Formula; Space group; Case; Theory; Remark; Result; observed
trigonal SiSSe; #156; 2D sheet, layer count 3; r2SCAN+rVV10; -; mean electron mass 0.26 m_e; -
NbW3S4Se4; Cm; sheet, 1 layer; r2SCAN+D3(BJ); -; energy of formation -0.78 eV/atom; -
rhombohedral NiSnSb2; #160; In_Ni, on 1 of 7 sublattice sites; LDA; -; "mean distance from the doped site to its 4 nearest neighbours 2.988 Å; change in volume per atom -0.325 %"; -
CrFeAs; P4/nmm; (100) surface, 8.9 Å film; PBEsol; doubtful; "density of states within about 0.2 eV of the Fermi level 1.008 states/eV per atom; spin polarisation near the Fermi level -2.74 %; largest spin moment on one atom 2.700 μB"; -
hexagonal SnC; #186; substitutional vanadium on the tin site (site 2 of 2), +0.8% equibiaxial strain parallel to (0001), V doping level 6.25%; rVV10; -; "net spin moment of the cell 1 μB; largest spin moment on one atom 0.717 μB"; -
(110) tetragonal GaSb surface; #123; 8.7 Å thick layer; PBEsol+D3(BJ); -; work function 4.50 eV; GaSb (F-43m): work function 4.76 eV (single crystal, (110) face, p-type)
HfC; Immm; -; SCAN; -; density of states within about 0.4 eV of the Fermi level 0.129 states/eV per atom; -
hexagonal WMoS4; #187; substitutional vanadium on the tungsten site, on 1 of 4 sublattice sites; PET-MAD-S 1.6+D3(BJ) (machine-learned potential); -; substitution energy -0.40 eV; -
Ba2Li2CS; P-6m2; (11-20) surface, 8.3 Å film; MS2; -; electron affinity 2.02 eV; -
NbSi2; P3212; neutral Nb vacancy, 27-atom cell, Nb-rich; PBE; doubtful: it includes the strain energy of another functional's geometry; defect formation energy 3.78 eV; -
Al2CS; R3m; (11-20) surface, 13.8 Å film; PBE; -; electron affinity 3.87 eV; -
(11-20) hexagonal SrAu2 surface; #191; 4.8 Å thick layer; PBE; -; work function 4.40 eV; -
BaScGeH; P-6m2; Sr substituting for Ba, 1 in 8; MACE-MPA-0 (machine-learned potential); -; substitution energy -0.03 eV; -
BiSbSe2Te; R3m; -; HSE06@PBE; -; calculated band gap 0.70 eV; BiSbSe2Te (phase not stated): band gap 0.3 eV (single crystal, approximate, bulk gap of topological insulator)
(11-20) rhombohedral InGaMgO4 surface; #160; 8.4 Å thick layer; r2SCAN; -; calculated smallest direct gap 2.356 eV; -
(11-20) hexagonal Mg4SSe3 surface; #187; 4.5 Å thick layer; r2SCAN; -; surface energy 0.47 J/m2; -
PdTa2S3Se3; -; 2D sheet; PBE; -; "lattice constant a 3.339 Å; lattice constant b 18.77 Å; height between the outermost atoms 3.529 Å"; -
tetragonal Sc2PBr3; #123; Te_P, on 1 of 4 sublattice sites; PBEsol; doubtful: it includes the strain energy of another functional's geometry; substitution energy -1.05 eV; -
Nb2AsP; Imm2; -; PBEsol; -; volume 16.3 Å³/atom; -
TiNb2MoN4; Pmm2; neutral Mo vacancy, 32-atom cell, from the pure elements; MACE-MPA-0 (machine-learned potential); -; defect formation energy -0.31 eV; -
monoclinic TaNbO5; #12; -; r2SCAN; -; calculated band gap 2.31 eV; -
rhombohedral PbCdF4; #166; -; PBEsol; -; "calculated widest gap near the Fermi level 3.083 eV; calculated gap between filled and empty levels 3.083 eV"; -
(101) gamma-SnF2 surface; #92; 8.6 Å thick layer; HSE06; -; electron affinity 2.08 eV; -
hexagonal YCl3; #176; -; PBEsol; -; "mean electronic relative permittivity 4.018; long-wavelength refractive index (mean over directions) 2.004; birefringence (extraordinary less ordinary index) 0.089"; -